Calculated properties

La6WO12 (R-3, No. 148)
functional: r2SCAN
gap slope with pressure: -12.9 meV/GPa
calculated gap slope with log volume: 1.70 eV
calculated least direct gap slope with log volume: 1.26 eV
hydrostatic bulk modulus: 132 GPa

C10H10O5Pb (P-1, No. 2)
functional: r2SCAN+rVV10
gap slope with pressure: -74.1 meV/GPa
calculated gap slope with log volume: 1.11 eV
calculated least direct gap slope with log volume: 1.40 eV
hydrostatic bulk modulus: 14.9 GPa

ZnC4N2H4I2 (P21/m, No. 11)
functional: r2SCAN+rVV10
gap slope with pressure: -69.5 meV/GPa
calculated gap slope with log volume: 0.81 eV
calculated least direct gap slope with log volume: 0.81 eV
hydrostatic bulk modulus: 11.6 GPa

Tb7CoI12 (R-3, No. 148)
functional: r2SCAN+rVV10
remark: 4f levels left out
gap slope with pressure: -123 meV/GPa
calculated gap slope with log volume: 2.66 eV
calculated least direct gap slope with log volume: 2.48 eV
hydrostatic bulk modulus: 21.6 GPa

C8H7O2RbTe (P21/c)
functional: r2SCAN+rVV10
gap slope with pressure: -32.5 meV/GPa
calculated gap slope with log volume: 0.41 eV
calculated least direct gap slope with log volume: 0.07 eV
hydrostatic bulk modulus: 12.7 GPa

Sr2MnS3 (Pnma, No. 62)
functional: r2SCAN
gap slope with pressure: -52.2 meV/GPa
calculated gap slope with log volume: 2.66 eV
calculated least direct gap slope with log volume: 2.66 eV
log moment slope with log volume: 0.11
hydrostatic bulk modulus: 51.0 GPa

GaCl2 (gallium(II) chloride) (Pnna, No. 52)
functional: r2SCAN+rVV10
gap slope with pressure: -326 meV/GPa
calculated gap slope with log volume: 5.36 eV
calculated least direct gap slope with log volume: 5.46 eV
hydrostatic bulk modulus: 16.4 GPa

Mg6HfO8 (Fm-3m)
functional: r2SCAN
gap slope with pressure: 61.9 meV/GPa
calculated gap slope with log volume: -8.54 eV
calculated least direct gap slope with log volume: -8.58 eV
hydrostatic bulk modulus: 138 GPa

C5H12CuIN2S (P-1, No. 2)
functional: r2SCAN+rVV10
gap slope with pressure: 138 meV/GPa
calculated gap slope with log volume: -2.01 eV
calculated least direct gap slope with log volume: -0.27 eV
hydrostatic bulk modulus: 14.5 GPa

powellite (calcium molybdenum oxide)
functional: r2SCAN
gap slope with pressure: -8.3 meV/GPa
calculated gap slope with log volume: 0.69 eV
calculated least direct gap slope with log volume: 0.69 eV
hydrostatic bulk modulus: 84.1 GPa
experimental value: bulk modulus 80.5 GPa (single crystal, 298 K, Reuss value from single-crystal elastic constants)

BaLaAsO (Pmc21, No. 26)
functional: r2SCAN+rVV10
gap slope with pressure: -29.3 meV/GPa
calculated gap slope with log volume: 1.38 eV
calculated least direct gap slope with log volume: 1.38 eV
hydrostatic bulk modulus: 47.1 GPa

Ba5PdSe4 (I4/mmm, No. 139)
functional: r2SCAN+rVV10
gap slope with pressure: -59.6 meV/GPa
calculated gap slope with log volume: 2.32 eV
calculated least direct gap slope with log volume: 2.32 eV
hydrostatic bulk modulus: 38.9 GPa

Cd3TeSe2 (Fdd2, No. 43)
functional: r2SCAN+rVV10
gap slope with pressure: 49.0 meV/GPa
calculated gap slope with log volume: -2.45 eV
calculated least direct gap slope with log volume: -2.45 eV
hydrostatic bulk modulus: 49.9 GPa

Sr2PrSbO6 (P21/c, No. 14)
functional: r2SCAN
remark: 4f levels left out
gap slope with pressure: 39.2 meV/GPa
calculated gap slope with log volume: -5.26 eV
calculated least direct gap slope with log volume: -5.92 eV
hydrostatic bulk modulus: 134 GPa

BaFeSi4O10 (P21212, No. 18)
functional: r2SCAN+U
gap slope with pressure: -15.3 meV/GPa
calculated gap slope with log volume: 0.84 eV
calculated least direct gap slope with log volume: 3.26 eV
log moment slope with log volume: 0.07
hydrostatic bulk modulus: 55.2 GPa
experimental value: BaFeSi4O10 (gillespite I (tetragonal), P4/ncc): bulk modulus 62 GPa (single crystal, isothermal, static compression)

Li3CaMnN3 (R-3)
functional: r2SCAN
gap slope with pressure: -8.4 meV/GPa
calculated gap slope with log volume: 0.78 eV
calculated least direct gap slope with log volume: 0.75 eV
log moment slope with log volume: 0.74
hydrostatic bulk modulus: 92.7 GPa

Ca5Ge2P6 (Pbam, No. 55)
functional: r2SCAN
gap slope with pressure: 12.9 meV/GPa
calculated gap slope with log volume: -0.72 eV
calculated least direct gap slope with log volume: -0.79 eV
hydrostatic bulk modulus: 55.7 GPa

K2LiAlP2 (Ibam, No. 72)
functional: r2SCAN
gap slope with pressure: 65.1 meV/GPa
calculated gap slope with log volume: -2.02 eV
calculated least direct gap slope with log volume: -1.94 eV
hydrostatic bulk modulus: 31.0 GPa

RbFeF4 (rubidium iron tetrafluoride) (P4/mmm, No. 123)
functional: r2SCAN+U
gap slope with pressure: -18.2 meV/GPa
calculated gap slope with log volume: 0.96 eV
calculated least direct gap slope with log volume: 0.97 eV
log moment slope with log volume: 0.04
hydrostatic bulk modulus: 52.8 GPa

ErCoO3 (erbium cobaltate) (Pnma, No. 62)
functional: r2SCAN+U
remark: 4f levels left out
gap slope with pressure: 5.5 meV/GPa
calculated gap slope with log volume: -1.25 eV
calculated least direct gap slope with log volume: -0.69 eV
hydrostatic bulk modulus: 229 GPa

AgAl(SeO4)2 (P-3, No. 147)
functional: r2SCAN
gap slope with pressure: -12.8 meV/GPa
calculated gap slope with log volume: 0.46 eV
calculated least direct gap slope with log volume: -0.14 eV
hydrostatic bulk modulus: 36.1 GPa

Ni15Ti4O24 (P-3m1, No. 164)
functional: r2SCAN+U
gap slope with pressure: -15.7 meV/GPa
calculated gap slope with log volume: 3.05 eV
calculated least direct gap slope with log volume: 2.72 eV
log moment slope with log volume: 0.05
hydrostatic bulk modulus: 194 GPa

C6H4Cl2N2NiS (Pmma, No. 51)
functional: r2SCAN+rVV10
gap slope with pressure: -94.1 meV/GPa
calculated gap slope with log volume: 2.16 eV
calculated least direct gap slope with log volume: 1.28 eV
log moment slope with log volume: -0.05
hydrostatic bulk modulus: 22.9 GPa

ordered Mg0.25Zn0.75WO4 (P2, No. 3)
functional: r2SCAN
gap slope with pressure: 4.3 meV/GPa
calculated gap slope with log volume: -0.66 eV
hydrostatic bulk modulus: 156 GPa

Ba3CuRu2O9 (C2/m)
functional: r2SCAN
gap slope with pressure: 14.5 meV/GPa
calculated gap slope with log volume: -2.01 eV
calculated least direct gap slope with log volume: -1.36 eV
log moment slope with log volume: 0.25
hydrostatic bulk modulus: 138 GPa

Ba2LaInSe4 (P2/m, No. 10)
functional: r2SCAN+rVV10
gap slope with pressure: -130 meV/GPa
calculated gap slope with log volume: 5.40 eV
calculated least direct gap slope with log volume: 4.48 eV
hydrostatic bulk modulus: 41.5 GPa

Rb2KYF6 (P21/c, No. 14)
functional: r2SCAN
gap slope with pressure: 138 meV/GPa
calculated gap slope with log volume: -4.73 eV
calculated least direct gap slope with log volume: -4.85 eV
hydrostatic bulk modulus: 34.4 GPa

HoHO (holmium hydride oxide) (F-43m, No. 216)
functional: r2SCAN
remark: 4f levels left out
gap slope with pressure: 9.7 meV/GPa
calculated gap slope with log volume: -1.38 eV
calculated least direct gap slope with log volume: -1.41 eV
hydrostatic bulk modulus: 142 GPa

SrTiF6 (strontium fluorotitanate) (R-3m, No. 166)
functional: r2SCAN
gap slope with pressure: 1.0 meV/GPa
calculated gap slope with log volume: -0.07 eV
calculated least direct gap slope with log volume: -0.22 eV
hydrostatic bulk modulus: 67.5 GPa

NaEuAsS4 (Ama2, No. 40)
functional: r2SCAN
gap slope with pressure: -17.0 meV/GPa
calculated gap slope with log volume: 0.55 eV
calculated least direct gap slope with log volume: 0.53 eV
log moment slope with log volume: 0.04
hydrostatic bulk modulus: 32.1 GPa

LiLa2VO6 (P-1, No. 2)
functional: r2SCAN
gap slope with pressure: -33.6 meV/GPa
calculated gap slope with log volume: 3.42 eV
calculated least direct gap slope with log volume: 3.52 eV
hydrostatic bulk modulus: 102 GPa

ordered LiIn0.5Al0.5Te2 (I-4, No. 82)
functional: r2SCAN+rVV10
gap slope with pressure: -22.5 meV/GPa
calculated gap slope with log volume: 0.66 eV
calculated least direct gap slope with log volume: -2.17 eV
hydrostatic bulk modulus: 29.6 GPa